Simulation summary

| Crystal | Case | Functional | Remark | ¹⁷⁷Hf HFC principal value A_ii (lowest in magnitude) [MHz] | ¹⁷⁷Hf A-tensor eigenvalue of intermediate magnitude [MHz] | ¹⁷⁷Hf principal hyperfine coupling constant (largest in magnitude) [MHz] |
|---|---|---|---|---|---|---|
| baddeleyite-type hafnium(IV) oxide | fluorine–calcium complex (F_{O}–Ca_{Hf}), charge 0, spin 1/2, on the O site with 3 Hf at a mean 2.08 Å, about C1 symmetry, nucleus: Hf with 7 O at 2.04 to 2.24 Å, 3.19 Å from the atom with the most spin | HSE06 | this charge is never the stable one; the isotropic part lacks core polarization | -5.59 | -5.62 | -6.33 |